Simulation summary

Within HSE06 on r2SCAN geometries, a Ga atom (bonded to 4 O; 3.82 Å from the defect) at an O vacancy holding two H (charge 0; as two H on metals; the missing O was bonded to 1 In and 2 Ga; nearest metals Ga at 1.6 Å, In at 2.2 Å, Ga at 2.5 Å, Zn at 2.9 Å and Ga at 3.6 Å) in InGaZnO4 (amorphous, low density, 5.53 g/cm³) (remark: such values missed their lab check; a learned potential made the glass) is found to have a NQCC C_Q for Ga-71 of -11.2 MHz. Within HSE06 hybrid DFT, interstitial C near the interface of SiO2 on the polar faces of 4H-SiC (0.7 Å into the 4H-SiC from interface 2, the C face, (000-1), of 4H-SiC against SiO2, bonded to 1 C + 3 Si at charge +2, bonded to 1 C + 1 H + 2 Si at charge -2, Fermi level at the VBM of 4H-SiC, against graphite) (remark: one site in one model; the defect moves or rebonds away from this site; its depth differs with its charge; not checked against measurements) is found to have a defect formation energy in charge state -1 of 6.62 eV and a defect formation energy in charge state -2 of 10.28 eV. Within HSE06 on r2SCAN geometries, a Zn atom (bonded to 4 O; 2.49 Å from the defect) at an O vacancy holding one H (charge +1; as H on metal; the missing O was bonded to 1 In and 3 Zn; nearest metals Zn at 1.7 Å, In at 2.1 Å, Zn at 2.2 Å, Zn at 2.5 Å and Zn at 3.1 Å) in amorphous indium-zinc oxide (1:3 In:Zn) (remark: such values missed their lab check; a learned potential made the glass; the sign means little, as η is near 1) is found to have a ⁶⁷Zn quadrupolar coupling constant C_Q of 18.9 MHz. An ordered monolayer of the carboxylic acid C3H6O2 (R-COOH → RCOO* + ½ H2, R = ethyl) on clean TiN(100) was studied in rev-vdW-DF2 (remark: this kind of calculation missed its lab check), where its optimal packing density among 3.2, 3.74 and 4.48 (lowest energy per molecule) equals 4.48 molecules/nm². the sublimation Hf2(dmap)2(OiPr)6(s) → Hf2(dmap)2(OiPr)6(g) (molecular crystal, space group P-1, 2 formula units per primitive cell, hypothetical packing copied from the Zr analogue, an ordered model of a disordered crystal) was studied in r2SCAN+rVV10//rev-vdW-DF2 (remark: the same calculation in rev-vdW-DF2 missed its lab check on differences between like compounds), where its static sublimation energy without vibrational contributions equals 171.8 kJ/mol and its estimated sublimation enthalpy ΔH_sub at 298 K (static ΔE_sub − 2RT) equals 166.8 kJ/mol. An O atom (bonded to 3 Ga; 2.90 Å from the defect) at an O vacancy holding two H (charge +2; as one H on metal and a hydroxyl; the missing O was bonded to 1 Ga and 3 Zn; nearest metals Ga at 1.8 Å, Zn at 2.1 Å, Zn at 2.3 Å, Zn at 2.8 Å and Zn at 3.3 Å) in amorphous 1:3:6 indium-gallium-zinc oxide was studied in HSE06 on r2SCAN geometries (remark: such values missed their lab check; a learned potential made the glass; the structure isn't a minimum in HSE06), where its ¹⁷O quadrupole coupling constant (C_Q) equals 5.73 MHz. Within r2SCAN-D4//ωB97X-D3(BJ), gaseous AuS⁺ (triplet, cation of: gold monosulfide) (remark: the singlet is spin-contaminated, so the true gap is probably about twice this) is found to have a singlet–triplet electronic energy gap (E_S − E_T) of 0.31 eV. the gas-phase dissociation W(NMe2) → W + NMe2 was studied in B2GP-PLYP-D3(BJ)//ωB97X-D3(BJ) (remark: not checked against measurements; includes a large, rough spin-orbit shift; a ground state's spin is unsure), where its D_0 equals 3.76 eV. Within r2SCAN+rVV10//rev-vdW-DF2, the decomposition of surface-bound CHC(O)CHO to surface-bound CHC(O)CO and hydrogen adatom on Cu(111) (remark: the same calculation in rev-vdW-DF2 missed its lab check) is found to have a transition-state energy relative to the adsorbed reactant of 1.05 eV. a freestanding HfO2 membrane with (101) faces and 12 cation layers, derived from the polar oIII polymorph (Pca2_1) (polar axis c, with 3 H2O taken up on each face and 1 × (H⁺ taken off on the positive face and H⁺ added on the negative face) per 36 Å² cell) was studied in r2SCAN on r2SCAN+rVV10 geometries (remark: not checked against measurements; some molecules are loosely bound and turn easily; sensitive to the arrangement of H), where its difference in vacuum energy level, positively poled face minus negatively poled face equals 1.18 eV. Within r2SCAN meta-GGA, an In atom (bonded to 6 O; 3.54 Å from the defect) at an O vacancy (charge +2; the missing O was bonded to 1 In and 2 Ga; nearest metals Ga at 2.2 Å, In at 2.3 Å, Ga at 2.4 Å, Ga at 3.4 Å and Zn at 3.5 Å) in amorphous 2:3:1 indium-gallium-zinc oxide (remark: not checked against measurements; a learned potential made the glass; without the cell's charged background, about 0.2 eV higher per unit of positive charge; with the core hole its sign may differ) is found to have an initial-state In 1s core-level binding energy shift relative to the In average in the defect-free film of -0.02 eV and an initial-state contribution to the In 1s binding energy shift, referenced to the same atom with no defect present of 0.04 eV. the reaction Co(Cp)* + H* → Co* + CpH* on Al/Co-terminated CoAl(110) was studied in harmonic transition-state theory on RPBE//rev-vdW-DF2 (remark: may include the slab's own magnetism; the saddle is only one stage's, and another may be higher; the barrier may be too low, as DFT didn't follow the whole path; DFT didn't follow the whole path), where its lg(k_f/s⁻¹) at 200 °C, site-normalised, unit coverages equals -11.0, its lg(k_f/s⁻¹) at 300 °C, site-normalised, unit coverages equals -7.0 and its lg(k_f/s⁻¹) at 400 °C, site-normalised, unit coverages equals -4.1. Within optB88-vdW//rev-vdW-DF2, the reaction O2* → 2 O* on Si-terminated Mo3Si(110) (remark: not checked against measurements) is found to have a reaction energy E_rxn, non-interacting separate adsorbates of -3.71 eV. Within r2SCAN on HSE06 geometries, Cu on Ti's site in tetragonal SrTiO3 (I4/mcm) (charge -1, spin 1, about C1 symmetry, nucleus: Ti with 6 O at 1.87 to 2.04 Å, 3.85 Å from the atom with the most spin, mean of 3 alike) (remark: some of the distortion may be the host's own) is found to have a net unpaired spin inside the atomic Voronoi polyhedron of 0.015 electrons. Within PBE0-D3(BJ)/SMD//B3LYP-D4 with no outer waters, the aqueous equilibrium [Cu(H2O)4]⁺ + C7H5O2⁻ ⇌ [Cu(C7H5O2)(H2O)2] + 2 H2O (ligand, in any protonation state: benzoate) (remark: the same calculation in ωB97M-V/SMD missed its lab check; the method's mean absolute error on like measurements is 8.8 log units) is found to have a log10 of the association constant at 25 °C of 7.1. the reaction CH3CN* → CH2CN* + H* on Ni(111) was studied in optB88-vdW//rev-vdW-DF2 (remark: not checked against measurements), where its reaction energy E_rxn, non-interacting separate adsorbates equals 0.42 eV. Within rev-vdW-DF2, the reaction CHCHCHCHC* → CHCHCHC* + CH* on Al/Ni-terminated NiAl(110) (remark: this method missed its lab check) is found to have a transition-state energy relative to the adsorbed reactant of 1.50 eV. interstitial H in amorphous In-Ga-Zn oxide (In:Ga:Zn = 5:1:6) (mean over sites) was studied in r2SCAN meta-GGA (remark: a learned potential made the glass; not checked against measurements; the RPA puts such levels lower in energy), where its (+1/-1) CTL below the CBM (hydridic H only at charge -1) equals -1.20 eV. the gas-phase dissociation SnF4(OH2)⁺ (in loosely held pieces) → SnF3(OH2) + F⁺ was studied in ωB97M-V//ωB97X-D3(BJ) (remark: not checked against measurements; DFT may falsely share the charge between the ion's pieces), where its D(0 K) equals 10.12 eV. Within HSE06 on r2SCAN+rVV10 geometries, P21/c Hf0.5Zr0.5O2 with 6.25% of the cations replaced by Ti (clamped to the polar phase's (001) plane at +1% biaxial strain, in its own lowest orientation, one quasi-random Hf15Zr15Ti2O64 cell) (remark: not checked against measurements) is found to have a highest occupied level relative to that of the polar Pca2_1 film, aligned at the anions of -0.04 eV and an E_CBM − E_CBM(polar Pca21 film), aligned at the anions of -0.03 eV. An In atom (bonded to 5 O; 3.55 Å from the defect) at interstitial H (charge -1; as H on metal; nearest metals Zn at 1.6 Å, Zn at 1.7 Å, Zn at 2.7 Å, Zn at 2.7 Å and Zn at 2.8 Å) in amorphous In-Zn oxide (In:Zn = 1:5) was studied in LAK on r2SCAN geometries (remark: such values missed their lab check, which had only other elements; a learned potential made the glass; usually not the lowest form at this charge), where its C_Q(¹¹⁵In) equals 197 MHz. Within HSE06 ΔSCF, an O atom (bonded to 4 Al at 1.82 to 2.12 Å; 3.9 Å into the amorphous Al2O3 from the interface) in a stack of amorphous ZrO2 on amorphous Al2O3 (remark: atoms' shifts narrowly missed their lab check; one small model of the interface; includes this model's interface dipole) is found to have an O 1s core-electron binding energy shift (ΔCEBE), with the a-ZrO2 interior average set to zero of 1.45 eV. Within optB88-vdW//rev-vdW-DF2, the reaction dmap* → CH3N(CH3)CH2C(CH3)O* + H* on Al-terminated θ-CuAl2(001) (dmap: 1-dimethylamino-2-propoxide) (remark: the same calculation in rev-vdW-DF2 missed its lab check; the saddle has no imaginary mode on a rigid slab) is found to have a transition-state energy relative to the adsorbed reactant of 1.78 eV. The reaction Ge2H6(g) → GeH3* + GeH3* (dissociative adsorption; GeH3 goes to the Ge atom and GeH3 to the Si atom) at the two atoms of one dimer (bare Si and bare Ge) on H-terminated Si0.75Ge0.25(001)-(2×1) apart from the reaction site, pseudomorphically strained to Si (−1.0%) (2.36 nm² cell) was studied in rev-vdW-DF2//r2SCAN+rVV10 (remark: not checked against measurements; one random arrangement of the alloy), where its adsorption energy prior to reaction, negative for binding equals -0.56 eV and its product energy referenced to the separated reactants, at the energetically preferred site found equals -2.11 eV. the gas-phase ligand exchange Ni(CH2CHCH2)Cp + AlCl3 → NiCpCl + Al(CH2CHCH2)Cl2 was studied in collision-limit rate theory on ωB97M-V//ωB97X-D3(BJ) (remark: not checked against measurements; no saddle was found, and the real rate may be far lower; needs a change of spin, so may be far slower), where its upper-bound log10 k_inf (triplet pathway, T = 100 °C, k_inf in cm3 molecule-1 s-1) equals -16.0, its upper-bound log10 k_inf (triplet pathway, T = 200 °C, k_inf in cm3 molecule-1 s-1) equals -14.3, its upper-bound log10 k_inf (triplet pathway, T = 300 °C, k_inf in cm3 molecule-1 s-1) equals -13.1 and its upper-bound log10 k_inf (triplet pathway, T = 400 °C, k_inf in cm3 molecule-1 s-1) equals -12.4. Within r2SCAN meta-GGA, migration of the Br interstitial in diamond (C) (path: the lowest for long-range travel, charge +1) is found to have a diffusion energy barrier of 5.96 eV. the [Ga(C5H5N)(H2O)5]³⁺ complex in water (octahedral, singlet, ligand bound by 1 ring N; ligand, in any protonation state: pyridine) was studied in B3LYP-D4/C-PCM with 12 explicit outer waters, where its ⟨r(Ga–N_ring)⟩ equals 2.065 Å, its ⟨r(Ga–OH2)⟩ equals 2.004 Å, its total number of HBs donated to the outer solvating waters equals 10 and its number of solute–outer water hydrogen bonds with the solute as acceptor equals 1. A substrate-free layer, 0.31 nm thick, parallel to the (010) plane of RhSi (Pnma) (2 atomic layers, 300 K, current along [100]) was studied in r2SCAN meta-GGA (remark: not checked against measurements; very sensitive to the Fermi level), where its ballistic Landauer conductance per width equals 1.50 G₀/nm, its G_ballistic/A equals 0.376 ×10¹⁵ S/m², its ballistic conductance per area normalized to the bulk value equals 3.21 and its bulk-normalized conductivity (CRTA, same τ as bulk) equals 6.74. substitutional As on Si sites at the (113) twin boundary of C54-TiSi2 (substituting for Si 2.1 Å from the boundary plane, one solute atom per 0.72 nm², with a the shortest axis and c the longest) was studied in r2SCAN meta-GGA (remark: not checked against measurements), where its bulk-to-segregation-site energy difference for the solute, substitutional in bulk TiSi2 as reference (negative = exothermic segregation) equals -0.11 eV. CNC(CH2)NC on Co(0001) was studied in rev-vdW-DF2 (remark: this method missed its lab check), where its ΔE_f (vs. CH4(g), NH3(g), H2(g)) equals 6.32 eV. Within r2SCAN+rVV10, an isolated ZnO(0001) slab of 4 cation planes built from the P6_3mc wurtzite phase (2×2 cell, with 2 × (F⁻ added on the positive face and H⁺ added on the negative face) per 36 Å² cell) (remark: not checked against measurements) is found to have a mean QTAIM charge of the cations in cation plane 1 from the surface at the positive end of the polarization of 1.32 e, a mean QTAIM charge of the cations in cation plane 2 from the surface at the positive end of the polarization of 1.27 e, a mean QTAIM charge of the cations in cation plane 3 from the surface at the positive end of the polarization of 1.27 e and a mean QTAIM charge of the cations in cation plane 4 from the surface at the positive end of the polarization of 1.26 e. Within r2SCAN+rVV10, WOCl4 on an otherwise clean Ru(0001) surface (coverage 0.99 per nm², reacted: split into WOCl3 (on Ru) and Cl (on Ru), 1 W-Cl bond opened) is found to have a nonlocal correlation contribution to the adsorption energy (dispersion) of -0.93 eV.